First-principles data

At the r²SCAN level, an O atom (bonded to 1 In and 3 Zn; 2.85 Å from the defect) at an O vacancy (charge +2; the missing O was bonded to 3 In and 1 Zn; nearest metals Zn at 2.1 Å, In at 2.5 Å, In at 2.8 Å, In at 2.9 Å and Zn at 3.2 Å) in amorphous indium gallium zinc oxide with an atomic ratio of In:Ga:Zn = 5:1:3 (remark: not checked against measurements; a learned potential made the glass; includes a lasting rearrangement of the glass; without the cell's charged background, about 0.2 eV higher per unit of positive charge; with the core hole its sign may differ) shows an initial-state O 1s binding-energy shift (relative to its element's mean in the defect-free film) of 0.23 eV and an initial-state O 1s binding-energy shift (relative to the same atom without the defect) of 0.00 eV.
At the r²SCAN level, an O atom (bonded to 4 In; 3.48 Å from the defect) at an O vacancy (charge 0; the missing O was bonded to 4 In; nearest metals In at 1.8 Å, In at 2.0 Å, In at 2.8 Å, In at 2.8 Å and In at 3.7 Å) in amorphous In-Zn oxide (In:Zn = 5:1) (remark: not checked against measurements; a learned potential made the glass; the structure isn't a minimum in HSE06; it may ionize in a larger cell; includes a lasting rearrangement of the glass; with the core hole its sign may differ) shows an initial-state O 1s binding-energy shift (relative to its element's mean in the defect-free film) of -0.59 eV and an initial-state O 1s binding-energy shift (relative to the same atom without the defect) of -0.46 eV.
At the r²SCAN level, an O atom (bonded to 1 In and 3 Zn; 2.63 Å from the defect) at interstitial H (charge -1; as a hydroxyl; nearest metals Zn at 2.3 Å, Zn at 2.4 Å, Zn at 2.5 Å, Zn at 2.7 Å and Zn at 2.9 Å) in a-InZnO (In:Zn = 1:3) (remark: not checked against measurements; a learned potential made the glass; it may ionize in a larger cell; metals trap two of the electrons, and in HSE06 such forms are almost never as stable as charge +1; includes a lasting rearrangement of the glass; without the cell's charged background, about 0.2 eV higher per unit of positive charge; with the core hole its sign may differ) shows an initial-state O 1s binding-energy shift (relative to its element's mean in the defect-free film) of 0.07 eV and an initial-state O 1s binding-energy shift (relative to the same atom without the defect) of 0.26 eV.
At the r²SCAN level, an O atom (bonded to 3 Ga; 3.56 Å from the defect) (the higher in shift of 2 such) at an O vacancy holding two H (charge 0; as two H on metals; the missing O was bonded to 3 Ga; nearest metals Ga at 1.8 Å, Ga at 1.8 Å, Ga at 2.5 Å, Ga at 3.1 Å and Ga at 3.5 Å) in Ga2O3 in the amorphous state (remark: not checked against measurements; a learned potential made the glass; with the core hole its sign may differ) shows an initial-state O 1s binding-energy shift (relative to its element's mean in the defect-free film) of 0.32 eV and an initial-state O 1s binding-energy shift (relative to the same atom without the defect) of 0.03 eV.
According to r²SCAN, an O atom (bonded to 3 Ga; 3.17 Å from the defect) at an O vacancy holding one H (charge -1; as H on metal; the missing O was bonded to 2 Ga and 1 Zn; nearest metals Ga at 1.7 Å, Ga at 1.9 Å, Zn at 2.4 Å, Ga at 2.6 Å and Ga at 3.7 Å) in amorphous indium gallium zinc oxide with an atomic ratio of In:Ga:Zn = 2:1:1 (remark: not checked against measurements; a learned potential made the glass; the structure isn't a minimum in HSE06; metals trap two of the electrons, and in HSE06 such forms are almost never as stable as charge +1; without the cell's charged background, about 0.2 eV higher per unit of positive charge; with the core hole its sign may differ) has an initial-state O 1s binding-energy shift (relative to its element's mean in the defect-free film) of 0.35 eV and an initial-state O 1s binding-energy shift (relative to the same atom without the defect) of -0.09 eV.
According to r²SCAN, an O atom (bonded to 1 In, 1 Ga and 1 Zn; to 1 In, 1 Ga and 2 Zn without the defect; 3.54 Å from the defect) at interstitial H (charge -1; as a hydroxyl; nearest metals Ga at 2.3 Å, Ga at 2.4 Å, Ga at 2.7 Å, Zn at 2.7 Å and Zn at 2.7 Å) in InGaZnO4 in the amorphous state (remark: not checked against measurements; a learned potential made the glass; the structure isn't a minimum in HSE06; it may ionize in a larger cell; metals trap two of the electrons, and in HSE06 such forms are almost never as stable as charge +1; includes a lasting rearrangement of the glass; without the cell's charged background, about 0.2 eV higher per unit of positive charge; with the core hole its sign may differ) has an initial-state O 1s binding-energy shift (relative to its element's mean in the defect-free film) of -0.09 eV and an initial-state O 1s binding-energy shift (relative to the same atom without the defect) of -0.32 eV.
At the r²SCAN level, an O atom (bonded to 3 In; 3.27 Å from the defect) at an O vacancy holding one H (charge -1; as H on metal; the missing O was bonded to 3 In and 1 Zn; nearest metals In at 1.7 Å, In at 2.1 Å, In at 2.5 Å, In at 2.7 Å and Zn at 3.7 Å) in amorphous indium gallium zinc oxide with an atomic ratio of In:Ga:Zn = 3:1:2 (remark: not checked against measurements; a learned potential made the glass; it may ionize in a larger cell; metals trap two of the electrons, and in HSE06 such forms are almost never as stable as charge +1; without the cell's charged background, about 0.2 eV higher per unit of positive charge; with the core hole its sign may differ) shows an initial-state O 1s binding-energy shift (relative to its element's mean in the defect-free film) of -0.76 eV and an initial-state O 1s binding-energy shift (relative to the same atom without the defect) of -0.10 eV.
According to r²SCAN, an O atom (bonded to 2 In and 2 Zn; 2.80 Å from the defect) at an O vacancy (charge +2; the missing O was bonded to 1 In, 1 Ga and 2 Zn; nearest metals Zn at 2.4 Å, Zn at 2.4 Å, Ga at 2.6 Å, Zn at 3.3 Å and Ga at 3.4 Å) in amorphous indium gallium zinc oxide with an atomic ratio of In:Ga:Zn = 1:1:2 (remark: not checked against measurements; a learned potential made the glass; includes a lasting rearrangement of the glass; without the cell's charged background, about 0.2 eV higher per unit of positive charge; with the core hole its sign may differ) has an initial-state O 1s binding-energy shift (relative to its element's mean in the defect-free film) of 0.31 eV and an initial-state O 1s binding-energy shift (relative to the same atom without the defect) of -0.19 eV.